Calculated properties

compound  space group  system  theory  mean density of states in a window of roughly ±0.4 eV centred on E_F [states/eV per atom]
Al3Ru2  I4/mmm  point defect Nb_Ru, 1 in 10  r2SCAN+SOC  0.276